DFT results

[r²SCAN] TiSi2C3 in P6_3mc, under uniaxial strain of +3% in the [0001] direction: frequency of the lowest Γ-point optical mode (negative values denote imaginary frequencies) = 52.14 cm-1, lattice thermal conductivity (κ_xx + κ_yy + κ_zz)/3 at 300 K = 115.0 W/mK, κ_L (⊥ c, 300 K) = 150.5 W/mK, κ_L along the c axis at 300 K = 43.91 W/mK, lattice thermal conductivity (κ_xx + κ_yy + κ_zz)/3 at 300 K with one isotope per element = 128.4 W/mK
[r²SCAN] V2SiO5 in I4_1/amd: frequency of the lowest Γ-point optical mode (negative values denote imaginary frequencies) = 91.15 cm-1
[vdW-DF2] Sc2AgAl in P4/mmm: frequency of the lowest Γ-point optical mode (negative values denote imaginary frequencies) = 105.8 cm-1
[PBEsol] Ag5Sn in R32, (10-10) plane strained biaxially by +3.6%: frequency of the lowest Γ-point optical mode (negative values denote imaginary frequencies) = 47.89 cm-1
[PET-OMat-S (machine-learned potential)] PbMg3SSe3 in Pmm2: frequency of the lowest Γ-point optical mode (negative values denote imaginary frequencies) = 33.78 cm-1
[AM05] LaYCuZn in F-43m, lattice parameters set to LaYAgZn values: frequency of the lowest Γ-point optical mode (negative values denote imaginary frequencies) = 72.78 cm-1
[LDA] BaAlSb2O8 in P-3m1: frequency of the lowest Γ-point optical mode (negative values denote imaginary frequencies) = -116.2 cm-1
[r²SCAN] In4AlPAs4 in R3m, uniaxial strain ∥ [11-20]: -3%, transverse dimensions constant: frequency of the lowest Γ-point optical mode (negative values denote imaginary frequencies) = 33.82 cm-1
[HSE06] InGaAl2N4 in C2/m, at 8 GPa: frequency of the lowest Γ-point optical mode (negative values denote imaginary frequencies) = 160.4 cm-1
[PET-OMAD-S (machine-learned potential)] Hg2AgInSe4 in I-42m: frequency of the lowest Γ-point optical mode (negative values denote imaginary frequencies) = 21.25 cm-1, lattice thermal conductivity (κ_xx + κ_yy + κ_zz)/3 at 300 K = 0.551 W/mK, κ_L (⊥ c, 300 K) = 0.578 W/mK, κ_L along the c axis at 300 K = 0.498 W/mK, lattice thermal conductivity (κ_xx + κ_yy + κ_zz)/3 at 300 K with one isotope per element = 0.552 W/mK
[r²SCAN+rVV10] MoVSe4 in P-6m2: frequency of the lowest Γ-point optical mode (negative values denote imaginary frequencies) = 24.30 cm-1
[PBEsol] Hg4ZnSe2Te3 in R3m, (11-20) plane strained biaxially by -1%: frequency of the lowest Γ-point optical mode (negative values denote imaginary frequencies) = 16.28 cm-1
[PBEsol] MgBeAsH in P3m1: frequency of the lowest Γ-point optical mode (negative values denote imaginary frequencies) = 135.1 cm-1
[PBEsol] InTa3B8 in P6/mmm: frequency of the lowest Γ-point optical mode (negative values denote imaginary frequencies) = -52.87 cm-1
[r²SCAN] wurtzite-derived Zn2PN3, under uniaxial strain of +1% in the [100] direction: frequency of the lowest Γ-point optical mode (negative values denote imaginary frequencies) = 130.6 cm-1, mean high-frequency relative permittivity = 5.026, long-wavelength refractive index n_∞ averaged over polarisation directions = 2.242
[PBEsol] CuS in P63mc, +2.4% biaxial strain in the (0001) plane: frequency of the lowest Γ-point optical mode (negative values denote imaginary frequencies) = 20.16 cm-1
[PBEsol] Ti2VNi in P4/mmm: frequency of the lowest Γ-point optical mode (negative values denote imaginary frequencies) = 168.8 cm-1
[r²SCAN] Ag4TiTe3S in Cm: frequency of the lowest Γ-point optical mode (negative values denote imaginary frequencies) = 28.39 cm-1
[MACE-MPA-0 (machine-learned potential)] SrRhSn in P4/nmm, under uniaxial strain of +1% in the [110] direction: frequency of the lowest Γ-point optical mode (negative values denote imaginary frequencies) = 67.45 cm-1
[MEAM (force field)] L12 FePt3 in Pm-3m, +1.6% biaxial strain in the (001) plane (remark: not the ground state): frequency of the lowest Γ-point optical mode (negative values denote imaginary frequencies) = 113.8 cm-1
[PBEsol] LaZrCu2Sb2 in P-3m1: frequency of the lowest Γ-point optical mode (negative values denote imaginary frequencies) = 71.46 cm-1, phonon-limited basal-plane resistivity at 300 K = 55.47 μΩ-cm, phonon-limited resistivity along the c axis at 300 K = 48.10 μΩ-cm, e-ph coupling constant = 0.380, conduction-electron mean free path at 300 K = 5.012 nm
[SevenNet-l3i5 (machine-learned potential)] Zr3Sc3Ru2Pd4 in I4/mmm: frequency of the lowest Γ-point optical mode (negative values denote imaginary frequencies) = 19.41 cm-1
[r²SCAN] CdSnPAs in I2_12_12_1, (100) plane strained biaxially by -1%: frequency of the lowest Γ-point optical mode (negative values denote imaginary frequencies) = 49.74 cm-1
[PBEsol] epsilon-CoSi, under uniaxial strain of -2.4% in the [110] direction: frequency of the lowest Γ-point optical mode (negative values denote imaginary frequencies) = 204.4 cm-1